Calculations on the reaction O-H* + MoOF4 → O-MoOF3* + HF at a full inhibitor layer of acetic acid (bound by AcOH + OH* → C2H3O2* + H2O; 3.4 per nm²) on a-SiO2 slab with 4.1 surface OH per nm² (slab cell with a surface area of 1.45 nm²) with r2SCAN+rVV10 (remark: one patch of a glass that a learned potential made; the slab has a lower form) yield a Bader charge of the reacting O atom at the transition state of -1.47 e, a Bader charge of the reacting H atom at the transition state of 0.71 e, a Bader charge of the reacting Mo atom at the transition state of 2.98 e and a Bader charge of the reacting F atom at the transition state of -0.74 e.

Calculations on the reaction O-H* + MoCl5 → O-MoCl4* + HCl at a full inhibitor layer of trichloro(propyl)silane (bound by Si(nPr)Cl3 + H* → SiC3H7Cl2* + HCl; 2.7 per nm²) on a-Al2O3 slab with 7.2 surface OH per nm² (slab cell with a surface area of 1.11 nm²) with r2SCAN+rVV10 (remark: one patch of a glass that a learned potential made; the slab has a lower form) yield a Bader charge of the reacting O atom at the transition state of -1.09 e, a Bader charge of the reacting H atom at the transition state of 0.49 e, a Bader charge of the reacting Mo atom at the transition state of 2.21 e and a Bader charge of the reacting Cl atom at the transition state of -0.48 e.

With r2SCAN+rVV10, we obtain for the reaction O-H* + MoCl5 → O-MoCl4* + HCl at a full inhibitor layer of bis(dimethylamino)dimethylsilane (bound by SiMe2(NMe2)2 + H* → SiC4H12N* + C2H7N; 2.0 per nm²) on amorphous TiO2 with 4.1 OH per nm² (1.46 nm² cell) (remark: one patch of a glass that a learned potential made) a Bader charge of the reacting O atom at the transition state of -1.11 e, a Bader charge of the reacting H atom at the transition state of 0.50 e, a Bader charge of the reacting Mo atom at the transition state of 2.10 e and a Bader charge of the reacting Cl atom at the transition state of -0.54 e.

Calculations on the reaction O-H* + HfI4 → O-HfI3* + HI at a full inhibitor layer of ethanol (bound by EtOH + OH* → C2H5O* + H2O; 5.9 per nm²) on a-HfO2 slab with 6.7 surface OH per nm² (slab cell with a surface area of 1.19 nm²) with r2SCAN+rVV10 (remark: an unconfirmed saddle; one patch of a glass that a learned potential made) yield a Bader charge of the reacting O atom at the transition state of -1.32 e, a Bader charge of the reacting H atom at the transition state of 0.13 e, a Bader charge of the reacting Hf atom at the transition state of 2.43 e and a Bader charge of the reacting I atom at the transition state of -0.14 e.

With r2SCAN+rVV10, we obtain for the reaction O-H* + Hf(NMe2)4 → O-Hf(NMe2)3* + HNMe2 (first ligand exchange) on amorphous InGaZnO4 with an areal OH density of 6.9 groups/nm² (lateral cell area of 1.16 nm²) (remark: one patch of a glass that a learned potential made) a Bader charge of the reacting O atom at the transition state of -1.33 e, a Bader charge of the reacting H atom at the transition state of 0.59 e, a Bader charge of the reacting Hf atom at the transition state of 2.48 e and a Bader charge of the reacting N atom at the transition state of -1.25 e.

With r2SCAN+rVV10, we obtain for the reaction O-[C3H9Si]* + HfCl4 → O-HfCl3* + [C3H9Si]Cl at a full inhibitor layer of (dimethylamino)trimethylsilane (bound by SiMe3(NMe2) + H* → SiC3H9* + C2H7N; 2.8 per nm²), less one molecule per cell, on Cu2O(100) with a bridging OH density of 5.6 nm⁻², as a model of the native oxide on Cu (slab cell with a surface area of 1.43 nm²) a Bader charge of the reacting O atom at the transition state of -1.32 e, a Bader charge of the reacting Si atom at the transition state of 2.96 e, a Bader charge of the reacting Hf atom at the transition state of 2.52 e and a Bader charge of the reacting Cl atom at the transition state of -0.72 e.